## PbIn2HgI3Cl (Cm)
optPBE-vdW results
remark: doubtful: it includes the strain energy of another functional's geometry
mixing enthalpy with respect to C2/m HgIn2PbCl4 and C2/m HgIn2PbI4: 4.190 meV/atom